Simulation summary

PtSrSeO$_6$ (#149) by MACE-MPA-0 (machine-learned potential) → lowest optical phonon at the zone centre (negative if imaginary) 109.6 cm⁻¹